Within PBEsol+DMFT, a (110) film of BaVS3 (about 11 Å thick, with O for the outermost S) is found to have a theoretical E_gap of 0.00 eV. Within r2SCAN, the (010) surface plane of BiMnSe2Br (space group No. 62) (8.0 Å film) (remark: not the ground state) is found to have an ionization energy of 5.39 eV. A (110) film of ZnRhRuTi (about 8 Å thick, with Ni for the outermost Rh) was studied in PBEsol, where its theoretical E_gap equals 0.00 eV. Se(Br) in ordered Hf0.5Ti0.5Br3 (space group No. 162) (16.7% Se) was studied in MS-PBEl, where its electronic density of states near the Fermi level (within about 0.4 eV) equals 0.068 states/eV per atom, its spin polarisation in the vicinity of the Fermi level equals 30.08 %, its net μ_spin per cell equals 1 μB and its maximum local spin moment equals 0.777 μB. Within r2SCAN, ordered Ba0.5Ca0.5As (space group No. 189) is found to have a density of 4.315 g/cm³, an avg. NN distance rNN of 2.849 Å, a lattice constant a of 8.259 Å, a c-axis lattice parameter of 6.396 Å, an average distance from Ca to its 6 nearest neighbors of 3.128 Å and an average distance from Ba to its 6 nearest neighbors of 3.283 Å. Within r²SCAN+D3(BJ)-ATM, Zn(Y)[0] (next to 6 Ga and 1 Zn) in Ga3ZnY4 (space group No. 25) (32-atom cell) is found to have an electronic density of states near the Fermi level (within about 0.4 eV) of 0.766 states/eV per atom. Within revPBE0+SOC, ordered InP0.625Sb0.375 (space group No. 6) is found to have a theoretical largest spacing between adjacent energy levels near the Fermi level of 0.582 eV and a theoretical energy gap between occupied and unoccupied states of 0.582 eV. Within r²SCAN+rVV10, the (001) surface of Ca3InN3 (space group Cmcm) (7.5 Å film) (remark: doubtful: it includes the strain energy of another functional's geometry) is found to have a surface energy γ of 0.83 J/m2.